Computed values

Within the study of a defect (r2SCAN, against HSE06's band edges, with one trapped carrier's self-interaction removed), the point defect O_N in monoclinic CaAlTiN3 (space group Cc) is found to have a defect's formation energy in mid-gap, under the growth that favours it of 0.47 eV.